r2SCAN+rVV10 run on hydroxylated (101) face of α-cristobalite SiO2 with 4.9 OH nm⁻² present as single silanols, loss peak (mostly the O-H stretch of weakly hydrogen-bonded OH bonded to Si) in the infrared difference spectrum (after less before, reacting groups only, field normal to the surface, 20 cm-1 line width) of the step O-H* + SiMe3(NMe2) → O-SiMe3* + HNMe2, 1.6 nm² cell (remark: such values missed their lab check in r2SCAN+rVV10; the product may have lower forms) finished: ω_harm = 3697 cm-1